{"formula": "Mn diffusion along the Σ7 (111) twist grain boundary in fcc Cu", "xc": "GGA-PBEsol", "remark": "the same calculation in r2SCAN missed its lab check", "relative energy of substitutional Mn, referenced to the most stable Mn state there [eV]": 0.00, "relative energy of the substitutional Mn–vacancy pair on Cu sites, referenced to the most stable Mn state there [eV]": 0.37}
{"formula": "Mn migration along the Σ5 (210)[001] symmetric tilt grain boundary in fcc Rh", "xc": "GGA-PBEsol", "remark": "the same calculation in r2SCAN missed its lab check", "relative energy of substitutional Mn, referenced to the most stable Mn state there [eV]": 0.00, "relative energy of the substitutional Mn–vacancy pair on Rh sites, referenced to the most stable Mn state there [eV]": 1.33, "Mn interstitial(cy) energy relative to the Mn ground-state configuration there [eV]": 0.60}